DFT results

At the r2SCAN+rVV10 level, the reaction Ru(EtCp)2 → C14H17Ru* + H* (by C-H scission; Ru(EtCp)2 = bis(ethylcyclopentadienyl)ruthenium) at a full inhibitor layer of 1,3-diisopropylimidazol-2-ylidene (bound by IiPr → C9H15N2* + ½ H2; 1.9 per nm²) on clean ruthenium (0001) surface (1.57 nm² periodic slab model) shows a Bader partial charge on the reacting C atom in the transition-state structure of -0.17 e and a Bader partial charge on the reacting H atom in the transition-state structure of -0.03 e.